Al3In9S14 [Pm] was studied in r2SCAN (remark: doubtful: it includes the strain energy of another functional's geometry), where its ΔH_mix relative to In6S7 (P21/m) and Al6S7 (P21/m) equals 20.77 meV per atom.